DFT results

compound & space group & case & theory & remark & result \\
\hline
WC-type MoP & - & - & DFT-LDA & - & density of electronic states g(E) within roughly 0.2 eV on either side of the Fermi level 0.402 states/eV per atom; average v$_F$ 6.072 10⁵ m/s \\
NbMn & Cmmm & - & PET-OMat-S (machine-learned potential) & - & ΔE$_f$ 0.09 eV/atom \\
PdTeSe & P3m1, no. 156 & - & PET-OMAD-S (machine-learned potential) & - & formation energy referenced to the P$\bar{3}$m1 phases of PdTe$_2$ and PdSe$_2$ -1.746 meV per atom \\
ordered Mg$_{0.25}$Cd$_{0.75}$S & R3m, no. 160 & gold-on-magnesium substitution, 1 in 4 & DFT (PBE) & doubtful: the moment doesn't fit the electron count, so bands are partly filled on this k-mesh & calculated largest E$_g$ near the Fermi energy 1.190 eV; calculated E$_{gap}$ (HOMO-LUMO) 0.000 eV \\